Simulation summary

formula & system & theory & remark & initial-state O 1s binding-energy shift (relative to its element's mean in the defect-free film) [eV] & initial-state O 1s binding-energy shift (relative to the same atom without the defect) [eV] \\
\hline
underdense amorphous InGaZnO$_{4}$ of density 5.24 g/cm³ & O atom (bonded to 2 In and 2 Zn; 3.76 Å from the defect) at interstitial H (charge +1; as a hydroxyl; nearest metals Zn at 2.5 Å, Zn at 2.6 Å, Zn at 2.6 Å, In at 2.7 Å and In at 3.2 Å) & DFT-r2SCAN & not checked against measurements; a learned potential made the glass; includes a lasting rearrangement of the glass; without the cell's charged background, about 0.2 eV higher per unit of positive charge; with the core hole its sign may differ & 0.45 & 0.07 \\